{"formula": "monoclinic PtPd3Se8", "sg": "C2/m", "case": "neutral selenium self-interstitial, 36-atom simulation cell", "xc": "rVV10", "density of states within about 0.4 eV of the Fermi energy [states/eV per atom]": 0.444}
{"formula": "rhombohedral Ca2PtAl3", "sg": "R-3m", "case": "neutral calcium-on-aluminum antisite defect, 24-atom simulation cell", "xc": "sX-LDA", "density of states within about 0.4 eV of the Fermi energy [states/eV per atom]": 0.414}
{"formula": "ZrSnS3Te", "sg": "P3m1", "case": "neutral S vacancy (site 2 of 3), 24-atom cell", "xc": "DFT (r2SCAN)", "density of states within about 0.4 eV of the Fermi energy [states/eV per atom]": 0.165}
{"formula": "trigonal Hf3S4Te2", "sg": "P3m1", "case": "hafnium-site tantalum (site 2 of 3), site fraction 1/12", "xc": "HSE06+D3(BJ)", "density of states within about 0.4 eV of the Fermi energy [states/eV per atom]": 0.216}
{"formula": "orthorhombic Ba4Au3Zn", "sg": "Pmm2", "case": "neutral zinc-site vacancy, 32-atom simulation cell", "xc": "vdW-DF3-opt2", "density of states within about 0.4 eV of the Fermi energy [states/eV per atom]": 0.786}
{"formula": "WHfTe3S", "sg": "Cm", "xc": "rev-vdW-DF2", "density of states within about 0.4 eV of the Fermi energy [states/eV per atom]": 0.593}
{"formula": "CuMn2Ge2", "sg": "P2/c", "xc": "DFT (r2SCAN)", "density of states within about 0.4 eV of the Fermi energy [states/eV per atom]": 0.443, "DOS spin polarization near E_F [%]": -9.41, "highest spin moment of any atom [Bohr magnetons]": 3.083}
{"formula": "tetragonal TiVAl2", "sg": "P4/mmm", "case": "titanium-site scandium, site fraction 1/9", "xc": "DFT (r2SCAN)", "density of states within about 0.4 eV of the Fermi energy [states/eV per atom]": 0.700}